Computed values

We ran BLYP on the K(Zr)⁰ defect in monoclinic K2PbZrSe4 [P2/m, monoclinic] (32-atom cell, chemical potentials of the pure elements) (remark: doubtful: it includes the strain energy of another functional's geometry) and found that its defect formation energy is 3.4 eV.
We ran DFT-HSE06 on the V(Ir)⁰ defect (next to 2 Mg and 10 Zn) in monoclinic Mg2Ir3Zn6 [C2/m, monoclinic] (33-atom cell, chemical potentials of the pure elements) (remark: doubtful: it includes the strain energy of another functional's geometry) and found that its defect formation energy is 1.3 eV.
When the Ni(Pt)⁰ defect (next to 12 Ni) in monoclinic MnPt3Ni8 [P2/m, monoclinic] (24-atom cell, chemical potentials of the pure elements) is calculated with MACE-MPA-0 (machine-learned potential), the defect formation energy is 0.4 eV.
We ran DFT-HSE06 on the Cl(i)⁰ defect in cubic Fr2AgSbCl6 [Fm-3m, cubic] (30-atom cell, chemical potentials of the pure elements) and found that its defect formation energy is 1.6 eV.
When a neutral La vacancy in La2MoO6 [P21/c] (36-atom cell, from the pure elements) is calculated with DFT-HSE06, the defect formation energy is 12.3 eV.
We ran DFT-HSE06 on the C(i)⁰ defect in tetragonal Ca2AgAl7 [P4mm, tetragonal] (40-atom cell, chemical potentials of the pure elements) (remark: doubtful: it includes the strain energy of another functional's geometry) and found that its defect formation energy is 2.6 eV.
We ran PET-OMat-S (machine-learned potential) on a neutral As-on-Mn antisite in MnRu2As [P4/mmm] (32-atom cell, from the pure elements) and found that its defect formation energy is 0.3 eV.
We ran DFT-HSE06 on the V(In)⁰ defect in rhombohedral Sc3Pt4In [R-3m, rhombohedral] (32-atom cell, chemical potentials of the pure elements) (remark: doubtful: it includes the strain energy of another functional's geometry) and found that its defect formation energy is 2.3 eV.
We ran BEEF-vdW on a neutral Al vacancy (site 2 of 6) in TaNb3Al12 [P2/m] (32-atom cell, from the pure elements) (remark: doubtful: it includes the strain energy of another functional's geometry) and found that its defect formation energy is 2.8 eV.
When the V(Na)⁰ defect (site 1 of 2) in rhombohedral Na2TlSbI6 [R3, rhombohedral] (30-atom cell, chemical potentials of the pure elements) is calculated with optPBE-vdW (remark: doubtful: it includes the strain energy of another functional's geometry), the defect formation energy is 3.3 eV.
We ran SCAN on a neutral P-on-Cu antisite in K2CuP [Cmcm] (32-atom cell, from the pure elements) (remark: doubtful: it includes the strain energy of another functional's geometry) and found that its defect formation energy is 0.6 eV.
When the V(Rh)⁰ defect in layered LiRhO2 (28-atom cell, chemical potentials of the pure elements) is calculated with DFT-PBEsol, the defect formation energy is 0.5 eV.
We ran DFT-PBEsol on the Fe(Al)⁰ defect in tetragonal FeAlO4 [I41md, tetragonal] (36-atom cell, chemical potentials of the pure elements) (remark: not the ground state) and found that its defect formation energy is 3.5 eV.
We ran r2SCAN+D3(BJ)-ATM on the V(Mg)⁰ defect in monoclinic MgCdZnS3 [Cm, monoclinic] (36-atom cell, chemical potentials of the pure elements) (remark: doubtful: it includes the strain energy of another functional's geometry) and found that its defect formation energy is 6.4 eV.
When a neutral N vacancy (site 4 of 7) in Ga4Al4N7P [Cm] (32-atom cell, from the pure elements) is calculated with DFT-PBEsol, the defect formation energy is 3.6 eV.
When the V(N)⁰ defect (site 2 of 3) in monoclinic Hf5TiN5 [C2/m, monoclinic] (33-atom cell, chemical potentials of the pure elements) is calculated with PET-OMat-S (machine-learned potential), the defect formation energy is 3.3 eV.